DFT results

hexagonal Hf (0001) covered by tetragonal Nb₅Se₄ (110) / r2SCAN+rVV10 / work of separation 2.45 J/m² / shortest distance across 2.59 Å / contact potential -0.848 eV
fcc Ag (111) on a hexagonal Si₃N₄ (101̄0) substrate, coincidence cell 3 / r2SCAN+rVV10 with HSE06 band edges (remark: this method failed a lab check: a barrier's change between two metals on one substrate) / electron barrier 4.30 eV / hole barrier 1.49 eV
monolayer ZrS₂ stacked on monolayer MoTeS / HSE06 with r2SCAN's spin-orbit shift / calculated lower sheet's gap 1.49 eV / calculated upper sheet's gap 1.98 eV
hexagonal BeO (101̄0) covered by rhombohedral CrI₃ (0001) / r2SCAN+rVV10 / work of separation 0.283 J/m² / shortest distance across 3.25 Å / interface dipole -0.0547 eV
double-layer ThTe₂ / r2SCAN+rVV10 / normal stiffness 38.4 GPa/nm / shear stiffness 8.88 GPa/nm / gap between the layers' outermost nuclei 3.33 Å
I-42d MgGeAs2(001) on F-43m InP(100) / r2SCAN+rVV10 / shortest distance across 2.35 Å / interface dipole -0.853 eV
lanthanum lead germanide La₈Pb₅Ge (space group No. 82) / r2SCAN / bulk modulus 47 GPa
LaGaO₃/CaHfO₃ heterojunction grown on SrTiO₃(001) / a dielectric-dependent hybrid with spin–orbit coupling (remark: this method failed a lab check: barrier for electrons) / electron barrier from the first layer into the second 0.680 eV
cubic HfO₂ (111) covered by cubic Ca (111) / r2SCAN+rVV10 / shortest distance across 2.29 Å / interface dipole -0.208 eV
rhombohedral Al₂O₃ (0001) covered by rhombohedral RbTbS₂ (0001) / r2SCAN+rVV10 with HSE06 band edges (remark: 4f levels left out) / valence offset (film less substrate) 2.61 eV / conduction offset (film less substrate) -2.46 eV
Gd₃Si₅ on Si (110), with interfacial Sr / r2SCAN / interface energy 0.595 J/m²
cubic ZrO₂ (110) covered by monoclinic SrBi₂O₄ (100) / r2SCAN+rVV10 with HSE06 band edges / valence offset (film less substrate) 0.193 eV / conduction offset (film less substrate) -1.27 eV